First-principles data

[GGA-PBEsol] LiGaSnF6 (Pc): formation energy = -2.56 eV/atom
[r²SCAN] Mg2CoH5 (P4/nmm): theoretical least direct gap = 1.56 eV